{"formula": "francium rubidium plutonium chloride (Fr2RbPuCl6)", "sg": "#225", "xc": "r2SCAN+U", "magnetic moment at the Pu site [μ_B]": 4.70}
{"formula": "La2ScRh3Sb4", "sg": "P-4m2", "xc": "r2SCAN meta-GGA", "magnitude of e²qQ/h at the Sc site [MHz]": 2.72, "highest Sc NQR frequency [MHz]": 0.582}
{"formula": "LiZrNiGa intermetallic", "sg": "#216", "xc": "r2SCAN meta-GGA", "non-SOC r2SCAN band gap [eV]": 1.02}
{"formula": "La2RhAl3", "sg": "R-3m", "xc": "r2SCAN meta-GGA", "mean La Bader volume [Å³]": 22.2, "mean Rh Bader volume [Å³]": 26.2, "mean Al Bader volume [Å³]": 18.2}
{"formula": "GaLa4SbO", "sg": "#63", "xc": "r2SCAN+rVV10", "electron occupation of the 5d subshell per lanthanum atom": 1.9, "band center ε_5d − E_F of occupied La states [eV]": -2.03, "electron occupation of the 4f subshell per lanthanum atom": 0.2, "band center ε_4f − E_F of occupied La states [eV]": -2.17, "electron occupation of the 4s subshell per gallium atom": 1.2, "band center ε_4s − E_F of occupied Ga states [eV]": -5.70}
{"formula": "C2H7GdO8S", "sg": "#2", "xc": "r2SCAN+rVV10", "magnitude of e²qQ/h at the S site [MHz]": 1.71, "highest S NQR frequency [MHz]": 0.964}
{"formula": "NbVWRu intermetallic", "sg": "#216", "xc": "r2SCAN meta-GGA", "remark": "metallic, and in good metals electrons carry most of the heat", "B/G": 2.20, "longitudinal sound velocity v_L [km/s]": 5.88, "shear sound velocity [km/s]": 3.13, "average acoustic velocity [km/s]": 3.50, "Debye temperature θ_D [K]": 421, "minimal lattice thermal conductivity (k_min) [W/(m·K)]": 1.1}
{"formula": "MgHf2MnIr2Al2", "sg": "P-4m2", "xc": "r2SCAN meta-GGA", "ΔE_f [eV per atom]": -0.7}